monoclinic HfO2 [P2_1/c, No. 14], N–Sc complex (N(O)–Sc(Hf)), charge -1, spin 1/2, on the O site with 4 Hf at a mean 2.20 Å, about C1 symmetry, nucleus: Hf with 6 O at 2.08 to 2.24 Å and 1 N at 2.19 Å, 2.19 Å from the atom with the most spin by DD-PBE0 on HSE06 geometries (remark: this charge is never the stable one; the isotropic part lacks core polarization) -> ¹⁷⁷Hf Fermi contact hyperfine interaction -18.3 MHz, ¹⁷⁷Hf dipolar HFC A_dip (A∥ = A_iso + 2A_dip) -0.84 MHz
Al3Zr [I4/mmm, No. 139], freestanding 0.42-nm-thick (110)-oriented thin film, D023 structure, 3 atomic layers, both faces Al-terminated, 300 K, current along [1-1-1] by RPBE on rescaled r²SCAN geometries (remark: not checked against measurements; partly reconstructed from the ideal cut) -> width-normalised ballistic conductance for a chemical potential shift of -0.2 eV 2.45 G₀/nm, width-normalised ballistic conductance for a chemical potential shift of -0.1 eV 2.28 G₀/nm, width-normalised ballistic conductance for a chemical potential shift of +0.1 eV 1.64 G₀/nm, width-normalised ballistic conductance for a chemical potential shift of +0.2 eV 1.54 G₀/nm
bare CoO(100) surface, reaction CoCl2(NH3)2* + 2 H* (on O) → Co vacancy holding 2 H + CoCl2(NH3)2(g) at a top Co atom (originally bonded to 5 O), 1.42 nm² cell by r²SCAN+rVV10 (remark: not checked against measurements; a structure isn't fully relaxed; another spin state is close in energy) -> E_des(etch product) 2.38 eV
BF3 adsorbed on the Pt (111) facet by RPBE//rev-vdW-DF2 (remark: the same calculation in rev-vdW-DF2 missed its lab check) -> adsorbate binding energy (negative = attractive) 0.11 eV, E_form (ref. HF(g), BH3(g), H2(g)) -3.69 eV
cubic Y2O3 [Ia-3], N on O's site next to interstitial H, charge -1, spin 1/2, about C1 symmetry, nucleus: N with 1 H at 1.03 Å and 4 Y at 2.32 to 2.43 Å, part of the defect, 2.43 Å from the atom with the most spin by HSE06 (remark: this charge is never the stable one) -> p-projected spin magnetization within the atom's PAW sphere 0.002 electrons
GaP (F-43m) at a substitutional Cd doping level of 3.9×10²⁰ cm⁻³ (Ga-site dopant fraction x = 1.56%), periodic array of neutral dopants, at the undoped r2SCAN lattice, no spin-orbit coupling by LAK on r²SCAN geometries (remark: the same calculation in HSE06 missed its lab check) -> hole optical effective mass 0.529 m0, plasma energy Ep without background dielectric screening 1.00 eV
W [Pm-3n], Ti migration by the vacancy mechanism, on W's site, paired with a vacancy of W by optB86b-vdW on r²SCAN geometries (remark: not checked against measurements) -> energy barrier for migration parallel to [100] 2.75 eV, upper bound on the migration barrier for three-dimensional diffusion 3.04 eV, highest saddle-point energy for solute jumps, relative to the most stable solute–vacancy pair 0.72 eV, solute–vacancy binding energy (positive = attractive) -0.08 eV
*CH3O → *HCHO + *H on the Al/Ru-terminated RuAl(110) facet by harmonic transition-state theory on optB88-vdW//rev-vdW-DF2 (remark: the same calculation in rev-vdW-DF2 missed its lab check on barriers) -> decadic logarithm of the forward rate coefficient in s⁻¹ at 200 °C 5.7, decadic logarithm of the forward rate coefficient in s⁻¹ at 300 °C 6.8, decadic logarithm of the forward rate coefficient in s⁻¹ at 400 °C 7.7, log10 of the reverse reaction rate per site in s⁻¹ at unit coverages and 300 °C 6.2
the aqueous cleavage of the Ge-Ge bond of GeH(GeH3)(OH)-GeH3 (a cluster model of germanium) by acid hydrolysis with H3O⁺, 3 further explicit waters, etchant at 1 mol/L, direct path with no adduct by r²SCAN-D4/SMD//B3LYP-D4 (remark: this method missed its lab check; probably too high, as the hydronium must stay beside the bond; ωB97M-V's barriers for Ge and SiGe are far above those from measured etch rates) -> Δ‡G at 25 °C (greatest increase from the reactants or any preceding local minimum) 165.5 kJ/mol, log10 of the pseudo-first-order Eyring rate constant per bond in s⁻¹ at 25 °C and 1 mol/L etchant -16.2
perovskite CaTiO3 with 1 Mg and 1 W both substituting for Ti per 8 formula units, lowest arrangement found, stress-free, space group P1, pseudocubic axes a ≤ b ≤ c, single domain at 0 K and fixed strain by PBEsol (remark: the same calculation in r2SCAN+rVV10 missed its lab check; a very soft mode makes the permittivity uncertain along one axis; functionals disagree over twofold along one direction; the cell is polar, so this may be a frozen ferroelectric's response; r2SCAN+rVV10 overestimates undoped CaTiO3's permittivity) -> static relative permittivity εr (lowest principal value) 109, intermediate principal static dielectric constant 156, highest principal value of the static permittivity tensor 384
single Si atom on free-standing 1L h-BN with a 21.8° 5–7 tilt grain boundary and B–B bonds, the relaxed defect's two sides differ, and one is called the upper, where it lands from above by r²SCAN+rVV10 -> guest z-position relative to the sheet's mid-plane, positive upward 2.15 angstrom, net atomic charge of Si from Bader analysis 0.90 e, magnetic moment in the PAW sphere of Si 0.00 Bohr magnetons, nearest-neighbour Si(guest)–B(sheet) separation 2.00 angstrom, maximum displacement d_max of any atom in the sheet 0.53 angstrom, net spin magnetic moment μs 0.00 Bohr magnetons
amorphous gallium zinc oxide with an atomic Ga:Zn ratio of 1:1, Ga atom (bonded to 4 O; 3.92 Å from the defect) at an O vacancy (charge 0; the missing O was bonded to 2 Ga and 1 Zn; nearest metals Ga at 1.4 Å, Zn at 1.8 Å, Ga at 2.0 Å, Zn at 3.1 Å and Zn at 3.2 Å) by HSE06 on r²SCAN geometries (remark: such values missed their lab check; a learned potential made the glass) -> C_Q(⁷¹Ga) -13.9 MHz
2H-AlN, Ge–Hf complex (Ge(Al)–Hf(Al)), in its lowest form at each charge by r2SCAN (remark: not checked against measurements) -> (−/2−) charge transition level above the VBM 4.77 eV, pressure coefficient of the energy separation from the VBM up to the (-1/-2) level 14 meV/GPa, pressure coefficient of EC − ε(-1/-2) 28 meV/GPa
bare monoclinic ZrO2(001), ordered monolayer of the sulfonic acid C18H38O3S (R-SO3H → RSO3* + H*, R = octadecyl, H* on a surface anion), 2.48 molecules per nm², 2 per cell by rev-vdW-DF2 (remark: this kind of calculation missed its lab check; such tilts were far too large; includes a rearrangement of the surface) -> average chain tilt angle with respect to the surface normal 62.5 °
Pca21 Sr:HfO2 (6.25% Sr on the cation sublattice, 3.12% compensating V_O on the O sublattice, dopants filling adjacent (001) cation planes in sequence), stress-free, Hf30Sr2O62 cell by HSE06 on r²SCAN+rVV10 geometries (remark: not checked against measurements) -> calculated bandgap (counting any defect levels) 5.47 eV
aqueous Ge(SiH3)3-OH + HF + H3O⁺ reaction (Ge–O cleavage, SiGe cluster model), 3 further explicit waters, etchant at 1 mol/L, its parts already together, associative path by r²SCAN-D4/SMD//B3LYP-D4 (remark: this method missed its lab check; rough, as its top isn't a saddle) -> Δ‡G at 25 °C (greatest increase from the reactants or any preceding local minimum) 39.6 kJ/mol, lg(k/s⁻¹) per bond from Eyring theory at 25 °C and c(preassociated etchant) = 1 mol/L 5.9
amorphous indium zinc oxide with an atomic In:Zn ratio of 2:1, In atom (bonded to 4 O at 2.03 to 2.15 Å), defect-free, quenched sample 8 by LAK on r²SCAN geometries (remark: such values missed their lab check, which had only other elements; a learned potential made the glass) -> ¹¹⁵In quadrupolar coupling constant C_Q -325 MHz
amorphous In-Ga-Zn oxide (In:Ga:Zn = 1:3:6), O atom (bonded to 1 Ga and 3 Zn; 2.57 Å from the defect) at an O vacancy (charge 0; the missing O was bonded to 1 In, 1 Ga and 2 Zn; nearest metals Zn at 1.6 Å, Zn at 1.7 Å, In at 2.2 Å, Ga at 2.4 Å and Zn at 2.8 Å) by HSE06 on r²SCAN geometries (remark: such values missed their lab check; a learned potential made the glass; the sign means little, as η is near 1) -> C_Q (e²qQ/h) of ¹⁷O -2.46 MHz
ZrB2 [P6/mmm, No. 191], Zr-site Cd (Cd(Zr)) by RPBE on r²SCAN geometries (remark: not checked against measurements; may not be converged with the cell's size) -> dissolution energy of Cd with elemental bulk Cd and Zr as reference states 5.52 eV
trimethylsilylated α-cristobalite SiO2(101) (2.4 OSiMe3/nm², 2.4 OH/nm²), C atom (in a molecule with no bond to the surface; bonded to 3 H and N; one of 8 alike) of intact adsorbed Zr(NMe2)4, coverage 0.61 per nm² by r²SCAN ΔSCF on r²SCAN+rVV10 geometries (remark: its lab check passed, but had no case like this; one of several forms of this termination) -> C 1s binding energy (referenced to the vacuum level of the adsorbate-free surface, calibrated to one measured line) 290.10 eV
amorphous indium zinc oxide with an atomic In:Zn ratio of 5:1, O atom (bonded to 3 In; 2.57 Å from the defect) at an O vacancy holding one H (charge -1; as H on metal; the missing O was bonded to 3 In; nearest metals In at 1.7 Å, In at 2.0 Å, In at 2.3 Å, In at 2.9 Å and Zn at 3.4 Å) by LAK on r²SCAN geometries (remark: such values missed their lab check; a learned potential made the glass; the structure isn't a minimum in HSE06; it may ionize in a larger cell; metals trap two of the electrons, and in HSE06 such forms are almost never as stable as charge +1) -> C_Q (e²qQ/h) of ¹⁷O 5.66 MHz
GaN [P6_3mc, No. 186], recoil event initiated on the gallium sublattice, wurtzite structure, bonded to 4 N, 192-atom cell at 0 K, kicked along [-0.52 1 -0.48 0.13], 41° from pointing at a bonded neighbour, on a line that passes 0.5 Å from the Ga atom 3.2 Å ahead, one trajectory after a recoil of 46.9 eV by r²SCAN molecular dynamics -> E_kin of the PKA at 652.46 fs 0.23 eV
Ru2Al3 [I4/mmm, No. 139], Ru-site Be (Be(Ru)) by RPBE on r²SCAN geometries (remark: not checked against measurements) -> dissolution energy of Be with elemental bulk Be and Ru as reference states 1.87 eV
SiH2I2* → SiHI2* + H* on Co-precovered Co/Si-terminated CoSi(100) (20.5 Co/nm²), 1.17 nm² cell by optB88-vdW//rev-vdW-DF2 (remark: the same calculation in rev-vdW-DF2 missed its lab check on clean surfaces' barriers; the saddle is mainly another motion than the bond's breaking; further bonds break past the saddle) -> apparent activation barrier, referenced to the gas-phase reactant -1.36 eV
fluorine-assisted activation H2* + F* → HF* + H* on Rh(111) precovered with 11.9 F per nm², 1.01 nm² cell by RPBE//rev-vdW-DF2 (remark: it binds differently on the clean surface) -> transition-state destabilization relative to the clean surface, both energies referenced to the gas (positive = less stable) 2.04 eV
a Ge vacancy near the interface of SiO2 on Si0.5Ge0.5(001) strained to Si, 6.4 Å into the Si0.5Ge0.5 from interface 1, at a site bonded to 2 Ge + 2 Si by HSE06 (remark: one site in one model) -> net spin moment of the cell at charge -1 1 Bohr magnetons, shortest Si-Ge distance across the vacancy in charge state -1 2.95 angstrom, max. Hirshfeld spin per atom (Si, q = -1) 0.22 Bohr magnetons
O vacancy with Mg in place of Hf beside it near the interface of monoclinic HfO2(001) on amorphous SiO2, 0.7 Å into the monoclinic HfO2 from interface 1 by r2SCAN (remark: one site in one model; shallow levels aren't counted) -> lowest-formation-energy charge state at the VBM of monoclinic HfO2 0.00 e, stable charge state at EF = E_CBM of monoclinic HfO2 -1 e
amorphous phase of In-Ga-Zn-O with 2:3:1 cation stoichiometry, In atom (bonded to 5 O; to 6 O without the defect; 2.78 Å from the defect) at an O vacancy holding one H (charge -1; as H on metal; the missing O was bonded to 1 In, 2 Ga and 1 Zn; nearest metals Ga at 1.6 Å, Ga at 1.8 Å, Zn at 2.5 Å, In at 2.8 Å and Ga at 3.3 Å) by r2SCAN (remark: such values missed their lab check, which had only other elements; a learned potential made the glass; metals trap two of the electrons, and in HSE06 such forms are almost never as stable as charge +1; the sign means little, as η is near 1) -> ¹¹⁵In quadrupolar coupling constant C_Q 285 MHz, ηQ 0.92
amorphous gallium zinc oxide with an atomic Ga:Zn ratio of 1:2, Zn atom (neighbours O at 1.95, 2.00 and 2.32 Å; H at 1.56 Å; nearest metal Zn at 2.77 Å; 1.56 Å from the defect) at an O vacancy holding one H (charge -1; as H on metal; the missing O was bonded to 1 Ga and 2 Zn; nearest metals Zn at 1.5 Å, Ga at 1.6 Å, Zn at 1.9 Å, Ga at 3.2 Å and Zn at 3.2 Å) by LAK on r²SCAN geometries (remark: such values missed their lab check; a learned potential made the glass; metals trap two of the electrons, and in HSE06 such forms are almost never as stable as charge +1; the sign means little, as η is near 1) -> ⁶⁷Zn quadrupole coupling constant (C_Q) 36.3 MHz, ηQ 0.97
amorphous indium zinc oxide with an atomic In:Zn ratio of 1:2, O atom (bonded to 1 In and 3 Zn; 2.81 Å from the defect) at interstitial H (charge +1; as a hydroxyl; nearest metals Zn at 2.3 Å, Zn at 2.4 Å, In at 2.5 Å, Zn at 2.5 Å and Zn at 2.6 Å) by HSE06 on r²SCAN geometries (remark: such values missed their lab check; a learned potential made the glass) -> C_Q (e²qQ/h) of ¹⁷O -1.61 MHz
the reaction SiH3CH3* → CH3* + SiH3* on Si-terminated C54-TiSi2(111) precovered with 17.6 Ti per nm², 1.36 nm² cell by harmonic transition-state theory on r²SCAN+rVV10//rev-vdW-DF2 (remark: the same calculation in rev-vdW-DF2 missed its lab check on clean surfaces' barriers; the program warned about an electronic state; an adsorbed state may be short-lived; the barrier may be far too high, as the path may not begin at the reactant's lowest pose; the path may rise further; only an estimate, as no saddle converged; further bonds break past the saddle) -> log10 of the reverse reaction rate per site in s⁻¹ at unit coverages and 300 °C -7.1
N on O's site near the interface of amorphous Al2O3 on amorphous InGa3Zn2O8, 1.2 Å into the amorphous Al2O3 from interface 1, at a site bonded to 2 Al + 1 Ga by HSE06 (remark: one site in one model; includes a wider rearrangement of the stack; not converged with the cell's size; an unsure charge correction; this method missed its lab check) -> Fermi level above the amorphous InGa3Zn2O8 VBM at which charge states +5 and +4 have equal formation energy 1.15 eV, trap level (+5/+4) below EC of a-InGa3Zn2O8 1.72 eV, Fermi level above the amorphous Al2O3 VBM at which charge states +5 and +4 have equal formation energy 0.86 eV, trap level (+5/+4) below EC of a-Al2O3 4.57 eV, Fermi level above the amorphous InGa3Zn2O8 VBM at which charge states +4 and +1 have equal formation energy 1.50 eV, trap level (+4/+1) below EC of a-InGa3Zn2O8 1.36 eV